ordered Hf0.5Zr0.5O2 (Pc), Sb substituting for Hf (Sb_Hf), overall spin moment 1 μB when the defect charge is -4, 0 μB when it is -5
functional: HSE06 hybrid DFT
remark: one charge is never the lowest (negative U); the same atoms are lower as another defect; an unsure charge correction; such barriers missed their lab check, and real ones can be far lower
classical thermal barrier for electron capture from the 1D configuration-coordinate model, starting charge state -4: 0.04 eV
ΔE_b for e⁻ capture (Marcus), initial charge state -4: 0.04 eV

otherwise clean Ge(001)-2×1, reaction SbH* → Sb* + H* (decomposition of an adsorbed fragment; the group's H moves to a surface Ge atom that is three or more bonds from its site) bridging neighbouring atoms of two dimers in one row (Ge and Ge), 2.56 nm² cell
functional: transition-state theory on rev-vdW-DF2//r2SCAN+rVV10
remark: r2SCAN+rVV10 missed its lab check on barriers
common logarithm of the reaction rate constant over the barrier (s⁻¹) at T = 300 °C: 5.2
common logarithm of the reaction rate constant over the barrier (s⁻¹) at T = 400 °C: 6.4
common logarithm of the reaction rate constant over the barrier (s⁻¹) at T = 500 °C: 7.4

diffusion of the interstitial B along the Σ5 (310)[001] symmetric tilt grain boundary in CsCl-type RhAl
functional: RPBE
remark: not checked against measurements
energy of the defect at the boundary minus that of the same defect in bulk RhAl: -4.00 eV

interstitial O near the interface of Si2N2O on Si(001), 0.6 Å into the Si from interface 2, bonded to 2 Si at charge 0, bonded to 2 Si at charge -2
functional: TASK
remark: one site in one model; shallow levels aren't counted; the defect moves or rebonds away from this site
charge state stable for all Fermi levels in the Si band gap: 0.00 e

Sb at the Σ13 (320)[001] symmetric tilt grain boundary in fcc Cu, one solute atom per 0.69 nm²
functional: RPBE
remark: only its sign in r2SCAN was checked against measurements
change in ideal work of separation per segregant atom, Rice-Wang thermodynamic model, segregant at its most favourable site on either fracture surface (negative if embrittling): -1.04 eV

bare Si0.5Ge0.5(100) in the p(2×2) buckled-dimer reconstruction, C atom (bonded to 3 H and C; one of 2 alike) of intact adsorbed acetylacetone (enol), adsorbed at a surface density of 0.82 × 10¹⁴ per cm²
functional: r2SCAN ΔSCF on r2SCAN+rVV10 geometries
remark: one random arrangement of the alloy
C 1s BE (vs. E_vac of the adsorbate-free surface, one-point calibration to experiment): 289.63 eV

HfO2 (Pca21), C on O's site, on the O site with 4 Hf neighbours at a mean 2.18 Å, net spin 0 μB at charge +4 and 1 μB at charge +3, in a metastable form at charge +4
functional: HSE06 hybrid DFT
remark: it has rearranged away from the named sites; such values missed their lab check
photoluminescence linewidth at 0 K for recombination of a conduction-band electron with the defect in charge state +4: 0.53 eV
FWHM at 0 K of the luminescence from hole capture by a centre of charge +3: 0.56 eV

GaN(10-10) surface without adsorbates, reaction NH3 → NH2* + H* (dissociative adsorption), 0.99 nm² surface cell
functional: RPBE//r2SCAN+rVV10
remark: not checked against measurements
adsorption energy prior to reaction, negative for binding: -1.02 eV
energy of reaction, from isolated reactants to product: -1.08 eV
reaction energy for the lowest-energy site found, from separated reactants to product: -1.52 eV